Computed values

We ran DFT (r2SCAN) on the (103) surface of Cu2InBSe4 [I-42m] and found that its surface formation energy is 0.4 J m⁻².